| crystal | symmetry | system | theory | remark | maximum zone-center phonon frequency (no LO-TO splitting) [cm⁻¹] |
|---|---|---|---|---|---|
| tetragonal CaCuPtSi₂ | I-4m2, no. 119 | biaxial ε_∥ = +1.2%, (001) plane | PET-OMAD-S (machine-learned potential) | without LO-TO splitting | 400 |
| CsRbLi4BiSb | Pmm2 | at 2 GPa | r2SCAN | without LO-TO splitting | 416 |
| CoNi2Ga | P4/mmm | -1% uniaxial strain along [001] | PBEsol | without LO-TO splitting | 286 |
| InGa2P2As | Imm2 | - | PBEsol | without LO-TO splitting | 363 |
| tetragonal Sr₂Sc₂Si₂O | I4/mmm, no. 139 | - | r2SCAN | without LO-TO splitting | 389 |
| NbW6 | R-3m | - | GFN1-xTB (tight binding) | without LO-TO splitting | 236 |
| rhombohedral V₃Mo₂ | R-3m, no. 166 | under uniaxial strain of -1.5% in the [0001] direction | PBEsol | without LO-TO splitting | 278 |
| tetragonal SrCu₂O₂ | I4₁/amd, no. 141 | under uniaxial strain of +1% in the [001] direction | r2SCAN | without LO-TO splitting | 601 |
| rhombohedral ZnHg₃S₂Te₂ | R3m, no. 160 | constrained to the CdHg₃S₂Te₂ lattice | r2SCAN | without LO-TO splitting | 253 |
| TaMoRu4Pt2 | I4/mmm | - | r2SCAN | without LO-TO splitting | 248 |
| L12 Fe₃Ga | Pm-3m, no. 221 | +4.5% shear deformation between [001] and [110] | HSE06 | without LO-TO splitting | 300 |
| orthorhombic TaMo₃ | Immm, no. 71 | +4.5% shear deformation between [010] and [001] | MACE-MPA-0 (machine-learned potential) | without LO-TO splitting | 244 |
| hexagonal TiS | P-6m2, no. 187 | +0.75% shear deformation between [1-100] and [0001] | r2SCAN | without LO-TO splitting | 378 |
| tetragonal Ti₅MoCo₄ | P4/mmm, no. 123 | biaxial ε_∥ = +0.75%, (110) plane | EAM (force field) | without LO-TO splitting | 270 |
| Au3VSe4 | P-43m | +1.5% biaxial strain in the (110) plane, other dimensions held | PET-MAD-S 1.6 (machine-learned potential) | without LO-TO splitting | 283 |
| orthorhombic Ta₂O₅ | Cmmm, no. 65 | 1.5 GPa | r2SCAN | without LO-TO splitting | 877 |
| trigonal CdZn₅S₅Se | P3m1, no. 156 | - | PET-MAD-S 1.6 (machine-learned potential) | without LO-TO splitting | 348 |
| tetragonal PdFeOTe | P4/nmm, no. 129 | under uniaxial strain of -1% in the [110] direction | r2SCAN | doubtful: it relaxed to a cell whose proportions differ from the given one's by over 8%; without LO-TO splitting | 545 |
| orthorhombic AlBN₂ | Pmc2₁, no. 26 | 6 GPa | PBEsol | without LO-TO splitting | 1029 |
| NiTe | R-3m | - | r2SCAN+rVV10 | without LO-TO splitting | 255 |
| trigonal Cd₂SnS₂Te | P3m1, no. 156 | - | PET-MAD-S 1.6 (machine-learned potential) | without LO-TO splitting | 233 |
| rhombohedral Zn₂Ga₂O₅ | R3m, no. 160 | biaxial ε_∥ = -3%, (10-10) plane | HSE06 | without LO-TO splitting | 693 |
| trigonal CsKPbF₆ | P3m1, no. 156 | - | r2SCAN | without LO-TO splitting | 507 |
| orthorhombic LaHf₂CoIr | Cmcm, no. 63 | - | PBEsol | without LO-TO splitting | 220 |